Computed values

formula	symmetry	theory	theoretical energy band gap [eV]
Mg2Cu3In	Cmmm	DFT (PBEsol)	0.00